Computed values

When As-site Bi (BiAs) in c-BAs is calculated with HSE06, the distance from the Bi atom to its nearest neighbour, B (charge 0) is 2.23 Å and the displacement of the Bi atom from the lattice site (charge 0) is 0.01 Å.